HSE06 gives V_O + 2 H near the a-HfO2/a-In2O3 interface (within non-crystalline In2O3, 2.4 Å from interface no. 1) (remark: one site in one model; one charge is only metastable; the glass itself may hold the carrier; the passivant doesn't stay bonded at the defect; a nearby site is lower; a lower state of another sort isn't counted; this method missed its lab check) a +4/+2 CTL referenced to the VBM of amorphous In2O3 of 2.22 eV.